Calculated properties

optB86b-vdW predicts that zirconium monochloride (ZrCl) (space group R-3m) has a mass density of 4.69 g/cm3, an energy above the convex hull of competing phases of -32 meV atom⁻¹ and a DOS at the Fermi level of 0.26 per eV per atom.

DFT (r2SCAN) predicts that ordered In0.75Al0.25Bi (space group P-43m) has a bulk elastic modulus of 38 GPa.

DFT (r2SCAN) predicts that Nb3Zr5Ba3LiO21 (space group Cmc2_1) has a volume per atom of 14 Å³ per atom.

isotropic Eliashberg theory in r2SCAN gives NbTiC2 (space group R-3m) an isotropic Eliashberg T_c (r2SCAN) of 5.0 K.

DFT (r2SCAN) predicts that CaLiAs (space group Pnma) (carriers: electrons, per-atom: 0.1) has a r2SCAN superconducting T_c for n-type doping of 0.1 electrons/atom of 0.0 K, a superconducting critical temperature T_c at an electron doping of 0.1 per atom (anisotropic theory, r2SCAN) of 0.1 K, an electron-phonon coupling strength calculated with r2SCAN for 0.1 added electrons per atom of 0.30 and an α²F-weighted log-average phonon energy from r2SCAN with 0.1 excess electrons per atom of 18.5 meV.

DFT (r2SCAN) gives perovskite cesium calcium fluoride a phonon thermal conductivity κ_ph in the direction where it is highest, from the Boltzmann equation with r2SCAN at 300 K of 2.90 W/(m K).

r2SCAN+rVV10 gives HoNa2RbBr6 (space group C2) a formation energy from the elements of -2.0 eV/atom.

DFT (r2SCAN) predicts that VZn2N3 (space group Cmc2_1) has a phonon thermal conductivity κ_ph in the direction where it is highest, from the Boltzmann equation with r2SCAN at 300 K of 28.62 W/(m K).

HSE06+D3 gives antimony trisulfide (Sb2S3) (space group P2_1/c) a net magnetization of 0.0 μ_B/atom.

DFT (r2SCAN) predicts that the (11-1) surface of Ag2ZnSiSe3S (space group Cm) (remark: perhaps lowered by a distortion) has a surface formation energy of 0.3 J/m^2.

DFT (r2SCAN) predicts that the (100) AsHS2 surface (space group Cc) has a surface formation energy of 0.0 J/m^2.

phonons alone in r2SCAN, at 300 K predicts that ZrNi2Ge (space group Pnma) (spin-orbit: if heavy) has a phonon-limited electrical resistivity at 300 K of 58.49 micro-ohm cm and a r2SCAN electron mean free path at 300 K, including any spin-orbit correction of 3.8 nm.

DFT (r2SCAN) gives Li4CaZn2 (space group Cmmm) a volume per atom of 21 Å³ per atom.

phonons at Γ and the response to a field (r2SCAN+rVV10) gives ordered Mg0.25Hg0.75Te (space group P-43m) a static dielectric constant used in AMSET of 18.0 and a ħω_po of 11 meV.

DFT (r2SCAN) predicts that Ti4CO (space group I-4m2) has a mass density of 4.72 g/cm3, an energy above the convex hull of competing phases of 37 meV atom⁻¹, a cohesive energy of 6.22 eV/atom and a DOS at the Fermi level of 0.46 per eV per atom.

DFT (r2SCAN) gives cubic rubidium perchlorate a frequency of the highest optical mode at q = 0 neglecting LO–TO splitting of 1103 1/cm.

hybrid DFT (HSE06) predicts that silicon disulfide (SiS2) (space group P2_1/c) has a calculated band gap of 4.1 eV.

DFT (r2SCAN) gives AlNb3C2 (space group P6_3/mmc) a bulk elastic modulus of 213 GPa.

DFT (r2SCAN) predicts that the (11-20) AlLu3 surface (space group P6_3/mmc) has a surface formation energy of 1.3 J/m^2.

DFT (r2SCAN) gives the (100) BeMgSi2P4 surface (space group I-4) an ionization potential of 5.0 eV.

DFT (r2SCAN) predicts that HfMn6Ga2Sn4 (space group P6/mmm) has a volume per atom of 18 Å³ per atom.

DFT-PBEsol predicts that CuRhZr (space group Cmcm) has a shear modulus μ of 57 GPa and an elastic modulus (E) of 153 GPa.

derived from displacements and Berry phases for the dielectric response (r2SCAN+U) predicts that dicalcium cuprate (Ca2CuO3) (space group Immm) has a lowest polar phonon frequency of 169 1/cm.

hybrid DFT (HSE06) predicts that SnZnLi2Te4 (space group I-42m) has a calculated minimum direct band gap of 1.39 eV.